Calculated properties

We ran r²SCAN+rVV10 on GaNaCs₂As₂ in Ibam, No. 72 and found that its V/N is 30.7 A^3/atom.
When ScBi₃O₆ in R3̄, No. 148 is calculated with r²SCAN, the V/N is 16.1 A^3/atom.
When NbSeBr in P6₃mc, No. 186 is calculated with optB86b-vdW, the V/N is 22.2 A^3/atom.
We ran r²SCAN on Pt3Ga4Ge2 in I4/mmm and found that its V/N is 17.7 A^3/atom.